First-principles data

We ran r2SCAN meta-GGA on interstitial nitrogen at an a-type threading edge dislocation (TED) in SiC in P6_3mc, hexagonal (4H polytype, Burgers vector 1/3⟨11-20⟩, line along [0001], glide plane (1-100), lowest core structure found, one defect per 10.1 Å of line) (remark: this method missed its lab check in Si; the clean core has a lower form, which was corrected for; may not be converged with the cell's size; a better reconstructed core would probably bind less) and found that its binding energy to the dislocation (positive if they attract, Fermi level 0.69 eV above the valence band) is 7.10 eV and its binding energy to the dislocation (positive if they attract, Fermi level 1.38 eV above the valence band) is 7.10 eV.